Simulation summary

At the rev-vdW-DF2 with spin-orbit coupling level, a bilayer of MoSiGeN4 (N-Si-N-Mo-N-Ge-N from the bottom) on MoSiGeN4 (N-Ge-N-Mo-N-Si-N from the bottom) in AbBcBbA BcCaCcB stacking (registry given bottom first, anions in caps) (remark: not checked against measurements) shows a VBM at Γ relative to the vacuum level above of -5.778 eV, a layer 1 contribution to the VBM (layers counted from the bottom) of 95 %, a layer 2 contribution to the VBM (layers counted from the bottom) of 5 %, a conduction band edge at K with respect to the vacuum level above the slab of -4.592 eV, a layer 1 contribution to the CBM (layers counted from the bottom) of 0.00 % and a layer 2 contribution to the CBM (layers counted from the bottom) of 100 %.
According to rev-vdW-DF2//r2SCAN+rVV10, the etch step *AlCl + *OH + HF(g) → *AlCl-F + H2O(g) (HF turning OH into H2O) on chlorinated α-Al2O3(0001), with 5.1 terminal Cl and 5.1 bridging OH per nm² (1.37 nm² cell) (remark: not checked against measurements) has an energy change on adsorption of the intact reactant (negative if bound) of -0.46 eV and a reaction energy from separated reactants to separated products of -0.13 eV.